First-principles data

Calculations on CsHg (Pm-3m) with HSE06 (remark: doubtful) yield an energy per atom referenced to the P-1 structure of 77.91 meV atom⁻¹.